BiRb$_{6}$As (P4/mmm) by MACE-MPA-0 (machine-learned potential) → ΔE$_{f}$ -0.25 eV atom⁻¹
ordered Zr$_{0.25}$Ti$_{0.75}$Si$_{0.75}$Ge$_{0.25}$ (Pm) by r2SCAN → ΔE$_{f}$ -0.78 eV atom⁻¹
ordered LuGa$_{0.5}$Al$_{0.5}$O$_{3}$ (R3) by r2SCAN (remark: doubtful: it includes the strain energy of another functional's geometry) → ΔE$_{f}$ -3.11 eV atom⁻¹
FeNaKF$_{5}$ (C2/m) by PBE+U → ΔE$_{f}$ -2.87 eV atom⁻¹
InB$_{2}$N$_{3}$ (Fmm2) by rev-vdW-DF2 → ΔE$_{f}$ -0.34 eV atom⁻¹
GeTaCSn (P3m1) by SevenNet-l3i5 (machine-learned potential) (remark: doubtful: it relaxed to a cell whose proportions differ from the given one's by over 8%) → ΔE$_{f}$ 0.39 eV atom⁻¹
CoNi3B2 (C2) by PBE → ΔE$_{f}$ -0.26 eV atom⁻¹
MgTiO3 (R3m) by PBE → ΔE$_{f}$ -2.68 eV atom⁻¹ [expt.: MgTiO3 (trigonal, R-3): formation enthalpy = -1572.6 kJ/mol (298 K)]